Cd4ZnS5 [R3m], +1.6% biaxial strain in the (0001) plane by PET-MAD-S 1.6 (machine-learned potential) => volume per atom 25 Å3/atom
tetragonal CdPb4Se5 [I4/mmm], +2% (110) biaxial strain by PBEsol => volume per atom 28 Å3/atom
MnCoNi2 [Pmmm], -0.75% biaxial strain in the (001) plane by PBEsol => volume per atom 11 Å3/atom
AsAt3 [R-3] by vdW-DF2 (remark: doubtful) => harmonic average of the effective mass of holes over crystal directions 2.477 m0
cubic perovskite KMnCl3 by PBEsol+SOC => largest atomic spin magnetic moment 4.332 Bohr magnetons, largest magnitude of the atomic orbital moment μL 0.004 Bohr magnetons; vs measured: KMnCl3 (β, Pnma): ordered moment 3.78 μB (for Mn, spiral magnetic structure)
cubic NiIn4 [Im-3m] by PBEsol (remark: without LO-TO splitting) => highest phonon wavenumber at q = 0 (without LO–TO splitting) 221 cm-1
orthorhombic B4N3As [Amm2] by HSE06 (remark: doubtful) => theoretical minimum direct band gap 0.264 eV
cubic CdO [Fm-3m], +0.8% (001) biaxial strain by SevenNet-l3i5 (machine-learned potential) => strain energy 0.872 meV atom⁻¹, average in-plane normal stress (+ tensile, − compressive) 1.248 GPa
cubic Li3BiO4 [I-43m] by r2SCAN+rVV10 (remark: doubtful: the cell isn't fully relaxed) => theoretical E_gap 1.7 eV
trigonal Ga2SiGeO6 [P31m], under 12 GPa pressure by LDA => harmonic average of the effective mass of holes over crystal directions 0.956 m0
rhombohedral HgInAsSe [R3m] by PBEsol => enthalpy of formation -0.2 eV per atom
bromellite (BeO), -3.6% uniaxial strain parallel to [1-100] by r2SCAN+rVV10 => electron band mass 0.60 m0
tetragonal Ta4W5 [I4/mmm] by optPBE-vdW => volume per atom 17 Å3/atom
trigonal Hf4Si2CN [P-3m1] by MACE-MPA-0 (machine-learned potential) => enthalpy of formation -1.0 eV per atom
orthorhombic C10H6N4O4 [Fmmm], under 1 GPa pressure by HSE06+D3(BJ) (remark: without LO-TO splitting) => highest phonon wavenumber at q = 0 (without LO–TO splitting) 3247 cm-1
NaAg2PS4 [I-42m] by PET-OMat-S (machine-learned potential) => enthalpy of formation -0.4 eV per atom